Calculated properties

According to r2SCAN meta-GGA, ReVBa2O8 [I-4] has a calculated smallest direct gap of 2.26 eV.
According to HSEsol, Sb2SiO5 [Cmc21] has a calculated smallest direct gap of 4.96 eV, a calculated Eg^SOC of 4.60 eV, a density of 3.26 g/cm³ and an energy relative to competing phases of 62 meV atom⁻¹.